Within r2SCAN+rVV10, C10H18N4O4S3 (P-1) is found to have an electron density of states mass of 5.2 m_e, an effective density of conduction states at 300 K of 3e+20 per cm³, a distance to the next conduction band of 0.03 eV, a hole mass of 4.3 m_e, a hole density of states mass of 4.0 m_e and an effective density of valence states at 300 K of 2e+20 per cm³.

Y6CuAl5 (Cmmm) was studied in r2SCAN, where its mean interband ε2 from 800 to 2500 nm equals 19.

LaIn (P4/mmm) was studied in r2SCAN (remark: metallic, and in good metals electrons carry most of the heat), where its bulk over shear modulus equals 2.32, its longitudinal sound speed equals 3.29 km/s, its transverse sound speed equals 1.72 km/s, its mean sound speed equals 1.92 km/s, its Debye temperature equals 183 K and its minimum lattice thermal conductivity equals 0.38 W/(m K).

C16H8F4I2N2O2 (P-1) was studied in HSE06, where its calculated band gap equals 2.53 eV.